initially bare Ru(10-10), after adsorbing 26.2 O per nm², removal of one surface atom as RuO3(g), 0.92 nm² cell / rev-vdW-DF2//r²SCAN+rVV10 (remark: not checked against measurements; a rebuilt layer, which a real surface needn't reach; an upper bound; its electronic state is in doubt; r2SCAN+rVV10's magnetism here may be an artefact) / E$_{removal}$ (easiest site found, any ligands from the surface): 6.11 eV
(0001) surface of β-Si$_{3}$N$_{4}$ bearing 6.0 NH$_{2}$ and 6.0 NH per nm², after 4.0 NH$_{2}$ per nm² were replaced by F, removal of one surface atom as SiF4(g), lateral cell area of 1.50 nm² / rev-vdW-DF2//r²SCAN+rVV10 (remark: not checked against measurements; an upper bound) / E$_{removal}$ (easiest site found, any ligands from the surface): 11.82 eV
reconstructed hydroxylated (0001) surface of hexagonal La$_{2}$O$_{3}$ with 5.0 of its OH groups per nm² replaced by fluorine, removal of one surface atom as LaF3(g), lateral cell area of 1.20 nm² / rev-vdW-DF2//r²SCAN+rVV10 (remark: not checked against measurements; an upper bound) / E$_{removal}$ (easiest site found, any ligands from the surface): 6.00 eV
bare TiN(100) following fluorine adsorption, 2.8 × 10¹⁴ cm⁻² F added, removal of one surface atom as TiF(g), lateral cell area of 0.71 nm² / RPBE//r²SCAN+rVV10 (remark: not checked against measurements; an upper bound) / E$_{removal}$ (easiest site found, any ligands from the surface): 6.73 eV
AlN(10-10), with one NH2 on each top Al and one H on each top N, after adsorbing 8.6 HCl per nm², removal of one surface atom as NH3(g), lateral cell area of 0.93 nm² / rev-vdW-DF2//r²SCAN+rVV10 (remark: not checked against measurements; an upper bound) / E$_{removal}$ (easiest site found, any ligands from the surface): 0.68 eV
initially bare Ge(100), with buckled dimers (p(2×2)), after adsorbing 3.1 Cl per nm², removal of one surface atom as GeCl2(g), 1.28 nm² cell / RPBE//r²SCAN+rVV10 (remark: not checked against measurements; an upper bound) / E$_{removal}$ (easiest site found, any ligands from the surface): 2.06 eV
bare RuAl(110) following nitrogen adsorption, 1.0 × 10¹⁴ cm⁻² N added, removal of one surface atom as Ru(g), lateral cell area of 1.00 nm² / rev-vdW-DF2//r²SCAN+rVV10 (remark: not checked against measurements; an upper bound; r2SCAN+rVV10's magnetism here may be an artefact) / E$_{removal}$ (easiest site found, any ligands from the surface): 8.52 eV
initially bare C-type (bixbyite) In$_{2}$O$_{3}$(111) after HF adsorption to a surface coverage of 10.1 per square nanometer, removal of one surface atom as InF3(g), lateral cell area of 1.78 nm² / r²SCAN+rVV10 (remark: not checked against measurements; a rebuilt layer, which a real surface needn't reach; an upper bound) / E$_{removal}$ (easiest site found, any ligands from the surface): 4.48 eV
initially bare Si0.5Ge0.5(100), with buckled dimers (p(2×2)), after adsorbing 4.9 F per nm², removal of one surface atom as SiF4(g), 1.23 nm² cell / r²SCAN+rVV10 (remark: not checked against measurements; a rebuilt layer, which a real surface needn't reach; an upper bound; one random arrangement of the alloy) / E$_{removal}$ (easiest site found, any ligands from the surface): 1.93 eV
bare InP(110) following chlorine adsorption, 4.1 × 10¹⁴ cm⁻² Cl added, removal of one surface atom as PCl3(g), lateral cell area of 1.47 nm² / rev-vdW-DF2//r²SCAN+rVV10 (remark: not checked against measurements; a rebuilt layer, which a real surface needn't reach; an upper bound) / E$_{removal}$ (easiest site found, any ligands from the surface): 3.90 eV
Br-adsorbed Cu(100) (θ = 15.8 Br/nm², initially adsorbate-free surface), removal of one surface atom as Cu(g), lateral cell area of 1.01 nm² / RPBE//r²SCAN+rVV10 (remark: not checked against measurements; a rebuilt layer, which a real surface needn't reach; an upper bound) / E$_{removal}$ (easiest site found, any ligands from the surface): 2.87 eV
Si(100)-(2×1), with one H on each dimer atom, after replacing 5.1 H per nm² by I, removal of one surface atom as SiI4(g), 1.18 nm² cell / HSE06//r²SCAN+rVV10 (remark: not checked against measurements; an upper bound) / E$_{removal}$ (easiest site found, any ligands from the surface): 6.16 eV
H-adsorbed Ni(111) (θ = 9.6 H/nm², initially adsorbate-free surface), removal of one surface atom as Ni(g), lateral cell area of 0.62 nm² / rev-vdW-DF2//r²SCAN+rVV10 (remark: not checked against measurements; an upper bound; its electronic state is in doubt) / E$_{removal}$ (easiest site found, any ligands from the surface): 6.16 eV
GaN(0001), with OH on three in four of the top Ga atoms and H2O on the rest, after replacing 2.9 OH per nm² by Cl, removal of one surface atom as GaCl3(g), 1.05 nm² cell / RPBE//r²SCAN+rVV10 (remark: not checked against measurements; an upper bound; the polar slab has an unscreened field; the starting surface has a lower form) / E$_{removal}$ (easiest site found, any ligands from the surface): 4.43 eV
rearranged form of bare C54-TiSi2(001), after adsorbing 11.5 H per nm², removal of one surface atom as Ti(g), lateral cell area of 1.57 nm² / rev-vdW-DF2//r²SCAN+rVV10 (remark: not checked against measurements; a rebuilt layer, which a real surface needn't reach; an upper bound) / E$_{removal}$ (easiest site found, any ligands from the surface): 7.14 eV
MgO(100) slab with 8.5 HCl per nm² adsorbed on its originally bare surface, removal of one surface atom as MgCl2(g), lateral cell area of 1.41 nm² / RPBE//r²SCAN+rVV10 (remark: not checked against measurements; a rebuilt layer, which a real surface needn't reach; an upper bound) / E$_{removal}$ (easiest site found, any ligands from the surface): 3.06 eV
initially clean amorphous InGaZnO$_{4}$ with 1.7 O atoms per nm² each replaced by 2 F, removal of one surface atom as ZnF2(g), lateral cell area of 1.16 nm² / rev-vdW-DF2//r²SCAN+rVV10 (remark: not checked against measurements; an upper bound; one patch of a glass that a learned potential made) / E$_{removal}$ (easiest site found, any ligands from the surface): 3.49 eV
bare Al(110), removal of one surface atom as Al(g), 0.90 nm² cell / rev-vdW-DF2//r²SCAN+rVV10 (remark: not checked against measurements; an upper bound) / E$_{removal}$ (easiest site found, any ligands from the surface): 3.48 eV
pristine rutile TiO$_{2}$(110) after substitution of 2 Br for each of 1.7 O/nm², removal of one surface atom as TiBr4(g), lateral cell area of 1.15 nm² / rev-vdW-DF2//r²SCAN+rVV10 (remark: not checked against measurements; a rebuilt layer, which a real surface needn't reach; an upper bound; sensitive to the slab's thickness) / E$_{removal}$ (easiest site found, any ligands from the surface): 3.33 eV
(010) surface of NiSi (indexed in Pnma with b as the shortest axis), initially clean, following adsorption of 14.2 bromine atoms per nm², removal of one surface atom as NiBr2(g), lateral cell area of 1.13 nm² / RPBE//r²SCAN+rVV10 (remark: not checked against measurements; a rebuilt layer, which a real surface needn't reach; an upper bound; the starting surface has a lower form) / E$_{removal}$ (easiest site found, any ligands from the surface): 1.23 eV
pristine rutile SnO$_{2}$(110) after substitution of 2 Cl for each of 3.1 O/nm², removal of one surface atom as SnCl4(g), lateral cell area of 1.29 nm² / HSE06//r²SCAN+rVV10 (remark: not checked against measurements; an upper bound; sensitive to the slab's thickness) / E$_{removal}$ (easiest site found, any ligands from the surface): 3.36 eV
alpha-Al$_{2}$O$_{3}$ (0001) bearing 15.3 bridging OH per nm², with 15.3 OH per nm² replaced by F, removal of one surface atom as AlF3(g), lateral cell area of 1.37 nm² / HSE06//r²SCAN+rVV10 (remark: not checked against measurements; an upper bound) / E$_{removal}$ (easiest site found, any ligands from the surface): 3.67 eV
fluorinated wurtzite ZnO(0001), with 5.6 bridging F per nm², after adsorbing 3.7 HF per nm², removal of one surface atom as H2O(g), 1.08 nm² cell / r²SCAN+rVV10 (remark: not checked against measurements; a rebuilt layer, which a real surface needn't reach; an upper bound; the polar slab has an unscreened field) / E$_{removal}$ (easiest site found, any ligands from the surface): 2.25 eV
Br-adsorbed Ir(111) (θ = 5.2 Br/nm², initially adsorbate-free surface), removal of one surface atom as Ir(g), lateral cell area of 0.76 nm² / RPBE//r²SCAN+rVV10 (remark: not checked against measurements; an upper bound) / E$_{removal}$ (easiest site found, any ligands from the surface): 6.86 eV
(0001) face of 4H-SiC, each outermost silicon atom capped by one OH, after exchanging 3.1 OH per square nanometer for chlorine, removal of one surface atom as SiCl(g), lateral cell area of 0.98 nm² / r²SCAN+rVV10 (remark: not checked against measurements; an upper bound; on the hexagonally stacked one of this polytype's two terraces; the starting surface has a lower form) / E$_{removal}$ (easiest site found, any ligands from the surface): 9.23 eV
fluorinated monoclinic ZrO2(001), with 7.5 bridging F per nm², after adsorbing 7.5 HF per nm², removal of one surface atom as H2O(g), 1.07 nm² cell / RPBE//r²SCAN+rVV10 (remark: not checked against measurements; a rebuilt layer, which a real surface needn't reach; an upper bound) / E$_{removal}$ (easiest site found, any ligands from the surface): 0.30 eV
rearranged form of α-cristobalite SiO2(101) with NH2, after replacing 4.9 NH2 per nm² by Cl, removal of one surface atom as SiCl4(g), lateral cell area of 1.63 nm² / RPBE//r²SCAN+rVV10 (remark: not checked against measurements; an upper bound; the surface is metastable, as it has a lower form) / E$_{removal}$ (easiest site found, any ligands from the surface): 11.17 eV
hydroxyl-terminated bixbyite Y$_{2}$O$_{3}$(111) (3.1 bridging OH nm⁻²) with an additional 4.1 HF nm⁻² adsorbed, removal of one surface atom as H2O(g), lateral cell area of 1.94 nm² / HSE06//r²SCAN+rVV10 (remark: not checked against measurements; an upper bound) / E$_{removal}$ (easiest site found, any ligands from the surface): 1.22 eV
bare NiAl(110) following fluorine adsorption, 8.7 × 10¹⁴ cm⁻² F added, removal of one surface atom as AlF3(g), lateral cell area of 0.92 nm² / RPBE//r²SCAN+rVV10 (remark: not checked against measurements; a rebuilt layer, which a real surface needn't reach; an upper bound) / E$_{removal}$ (easiest site found, any ligands from the surface): 2.77 eV
Br-adsorbed Pt(111) (θ = 15.0 Br/nm², initially adsorbate-free surface), removal of one surface atom as PtBr2(g), lateral cell area of 0.80 nm² / r²SCAN+rVV10 (remark: not checked against measurements; a rebuilt layer, which a real surface needn't reach; an upper bound) / E$_{removal}$ (easiest site found, any ligands from the surface): 2.54 eV
monolayer MoS2, after adsorbing 11.5 F per nm², removal of one surface atom as MoF6(g), 1.40 nm² cell / rev-vdW-DF2//r²SCAN+rVV10 (remark: not checked against measurements; a rebuilt layer, which a real surface needn't reach; an upper bound; its electronic state is in doubt) / E$_{removal}$ (easiest site found, any ligands from the surface): 3.03 eV
hydroxylated m-HfO$_{2}$($\bar{1}$11) (2.3 nm⁻² terminal OH, 2.3 nm⁻² bridging OH) with 1.5 nm⁻² adsorbed HF, removal of one surface atom as H2O(g), lateral cell area of 1.31 nm² / RPBE//r²SCAN+rVV10 (remark: not checked against measurements; an upper bound) / E$_{removal}$ (easiest site found, any ligands from the surface): 0.55 eV